{"formula": "Tl₂BaMoBr₈", "sg": "P2/m", "xc": "r2SCAN+U+rVV10", "m(Tl) [μB]": -0.08, "m(Mo) [μB]": 2.15}
{"formula": "ZnFe2F6", "sg": "P21/c", "xc": "r2SCAN+U", "volume [Å³/atom]": 12.7}
{"formula": "NaMn₅Br₁₂", "sg": "C2/m", "xc": "r2SCAN+U+rVV10", "enthalpy of formation [eV per atom]": -1.23}
{"formula": "Dy₄Ni₂InGe₄", "sg": "C2/m", "xc": "DFT (r2SCAN)", "enthalpy of formation [eV per atom]": -0.87}
{"formula": "SrLa2Co3O9", "sg": "C2/c", "xc": "r2SCAN+U", "bulk modulus B [GPa]": 156}
{"formula": "AgAu₂Bi", "sg": "P4/mmm", "xc": "DFT (r2SCAN)", "Vzz at the Ag nucleus [×10²¹ V/m²]": 3.39, "asymmetry parameter of the electric field gradient at Ag": 0.00, "Vzz at the Bi nucleus [×10²¹ V/m²]": -10.2, "asymmetry parameter of the electric field gradient at Bi": 0.00, "Bi NQCC (absolute value) [MHz]": 104, "frequency of the uppermost Bi NQR line [MHz]": 17.3}
{"formula": "TiRuO₄", "sg": "Cmmm", "xc": "DFT (r2SCAN)", "average Bader charge of Ti [e]": 2.36, "average Bader charge of Ru [e]": 1.94, "average Bader charge of O [e]": -1.08}
{"formula": "Rh₆Ga₅", "sg": "Immm", "xc": "DFT (r2SCAN)", "mean Bader basin volume V_Bader of Rh [Å3]": 17.0, "mean Bader basin volume V_Bader of Ga [Å3]": 10.7}